orthorhombic SiTi [Pnma, orthorhombic], Cu-for-Si substitution | RPBE (remark: not checked against measurements) | formation energy relative to that of Cu's most stable site (extreme Ti-rich limit, where a native defect costs no energy): 0.00 eV | formation energy relative to that of Cu's most stable site (extreme Si-rich limit, where a native defect costs no energy): 2.19 eV | formation energy relative to that of Cu's most stable site (chemical potentials midway between their two extremes): 0.00 eV